We ran DFT-r2SCAN on Ag2ZnSiS2Se2 (Fmm2, orthorhombic) (lattice fixed to that of Ag2CdSiS2Se2) and found that its lowest zone-centre optic mode frequency (negative when imaginary) is 44.22 cm-1.
When CaZn2As2 (P-3m1) (on the lattice of CaCd2As2) is calculated with DFT (LDA), the lowest zone-centre optic mode frequency (negative when imaginary) is 57.20 cm-1.
We ran DFT-PBEsol on TaNbSiC3 (P3m1, trigonal) (lattice fixed to that of TaCrSiC3) and found that its lowest zone-centre optic mode frequency (negative when imaginary) is 49.13 cm-1.
We ran DFT-r2SCAN on ScMoN3 (scandium molybdenum nitride) (Cmcm, orthorhombic) and found that its lowest zone-centre optic mode frequency (negative when imaginary) is 81.30 cm-1, its average lattice thermal conductivity at 300 K is 10.13 W/m·K and its average κL at 300 K (isotopically pure) is 10.28 W/m·K.